Calculated properties

compound  space group  method  formation energy per atom [eV/atom]
Ce₃Th₄O₁₄  C2/m, #12  r2SCAN meta-GGA  -3.98
La₃N₂  P3̄m1, #164  r2SCAN+rVV10  -1.29